C (Fmmm), +1% uniaxial strain along [100] by rev-vdW-DF2 -> maximum first-shell C–neighbour separation r$_{max}$ 1.433 Å, mean transverse normal strain -0.079 %
CMnNb (No. 30), +1.2% uniaxial strain along [001] by PBEsol -> maximum first-shell C–neighbour separation r$_{max}$ 2.126 Å, mean transverse normal strain -0.271 %
CN$_2$Ti$_3$ (No. 12), -2% biaxial strain in the (001) plane by PBEsol -> maximum first-shell C–neighbour separation r$_{max}$ 2.108 Å, strain along the (001) plane normal 1.248 %
ordered Hf$_{0.5}$Ti$_{0.5}$MoC$_2$ (No. 12), -2% uniaxial strain along [010] by r2SCAN -> maximum first-shell C–neighbour separation r$_{max}$ 2.352 Å, mean transverse normal strain 0.474 %
C$_2$PbSi (No. 25), at 0.5 GPa by rev-vdW-DF2 -> maximum first-shell C–neighbour separation r$_{max}$ 1.507 Å, dilatation ΔV/V -1.002 %
ordered Si$_{1.5}$Ge$_{0.5}$C (No. 8), -0.8% biaxial strain in the (001) plane by PBEsol -> maximum first-shell C–neighbour separation r$_{max}$ 2.109 Å, strain along the (001) plane normal 0.571 %
GeSiCSn (Pmn21), -2% uniaxial strain along [001] by PBEsol -> maximum first-shell C–neighbour separation r$_{max}$ 1.876 Å, mean transverse normal strain 0.633 %
CGe$_9$ (No. 8), -1.5% biaxial strain in the (010) plane by PBEsol -> maximum first-shell C–neighbour separation r$_{max}$ 2.185 Å, strain along the (010) plane normal 0.865 %
CHfNZr (No. 6), -1% uniaxial strain along [010] by PBEsol -> maximum first-shell C–neighbour separation r$_{max}$ 2.309 Å, mean transverse normal strain 0.219 %
C$_3$Hf$_2$Ti (No. 10), -3.6% biaxial strain in the (001) plane by PBEsol -> maximum first-shell C–neighbour separation r$_{max}$ 2.269 Å, strain along the (001) plane normal 2.126 %
CN$_4$Zr$_5$ (No. 12), +3% biaxial strain in the (100) plane by r2SCAN -> maximum first-shell C–neighbour separation r$_{max}$ 2.336 Å, strain along the (100) plane normal -1.774 %
Ta5NbC6 (Pmmm), +3% biaxial strain in the (001) plane by PBE -> maximum first-shell C–neighbour separation r$_{max}$ 2.309 Å, strain along the (001) plane normal -1.638 %
Ti2NbCN2 (Amm2), +1% biaxial strain in the (100) plane by r2SCAN -> maximum first-shell C–neighbour separation r$_{max}$ 2.197 Å, strain along the (100) plane normal -0.362 %
C$_3$NbTa$_5$ (No. 8), -3% biaxial strain in the (100) plane by r2SCAN -> maximum first-shell C–neighbour separation r$_{max}$ 2.216 Å, strain along the (100) plane normal 2.219 %
C$_7$Hf$_3$Nb$_2$Ti$_2$ (No. 44), -0.75% biaxial strain in the (001) plane by PBEsol -> maximum first-shell C–neighbour separation r$_{max}$ 2.291 Å, strain along the (001) plane normal 0.416 %
Ta3WC4 (C2/m), -3% biaxial strain in the (001) plane by PBE -> maximum first-shell C–neighbour separation r$_{max}$ 2.289 Å, strain along the (001) plane normal 2.042 %
C$_4$RuSc$_3$ (No. 71), -3% biaxial strain in the (001) plane by PBEsol -> maximum first-shell C–neighbour separation r$_{max}$ 1.412 Å, strain along the (001) plane normal 1.808 %
C$_5$GeSi$_6$ (No. 8), +0.5% biaxial strain in the (001) plane by PBE -> maximum first-shell C–neighbour separation r$_{max}$ 2.033 Å, strain along the (001) plane normal -0.142 %
Nb2CSi (Pmmn) by r2SCAN -> maximum first-shell C–neighbour separation r$_{max}$ 2.403 Å
Ta6NbC7 (Immm), +0.5% biaxial strain in the (001) plane by r2SCAN -> maximum first-shell C–neighbour separation r$_{max}$ 2.250 Å, strain along the (001) plane normal -0.279 %
C$_4$MoSi$_3$ (No. 8), -1% uniaxial strain along [001] by PBE -> maximum first-shell C–neighbour separation r$_{max}$ 2.115 Å, mean transverse normal strain 0.241 %
TaWTi6C8 (P2/m), -2.25% uniaxial strain along [010] by PBEsol -> maximum first-shell C–neighbour separation r$_{max}$ 2.190 Å, mean transverse normal strain 0.496 %
Zr2TaMoC4 (C2/m), -1.5% biaxial strain in the (100) plane by r2SCAN -> maximum first-shell C–neighbour separation r$_{max}$ 2.307 Å, strain along the (100) plane normal 0.941 %
C$_2$N$_2$Ta$_3$W (No. 8), +1.2% biaxial strain in the (100) plane by PBE -> maximum first-shell C–neighbour separation r$_{max}$ 2.279 Å, strain along the (100) plane normal -0.373 %